Computed values

At the rev-vdW-DF2//r2SCAN+rVV10 level, the reaction Ru(tmm)(CO)3 → Ru(tmm)(CO)2* + CO (Ru(tmm)(CO)3 = tricarbonyl(trimethylenemethane)ruthenium) at a full inhibitor layer of benzoic acid (bound by PhCOOH + OH* → C7H5O2* + H2O; 0.7 per nm²) on SiOCH, modeled as methylated amorphous SiO2 with 2.8 Si-CH3 and 1.4 OH per nm² (1.45 nm² cell) (remark: not checked against measurements; one patch of a glass that a learned potential made; the slab may have a lower form) shows a transition-state energy (relative to the separated reactants) of 1.16 eV, an activation barrier (from the adsorbed state) of 1.71 eV, a shift of the transition-state energy by the inhibitor (inhibited less uninhibited surface, each at its best site) of -0.04 eV, a reaction energy (from the separated reactants to the adsorbed products) of 0.83 eV and a reaction energy (from the separated reactants to the separated products) of 1.15 eV.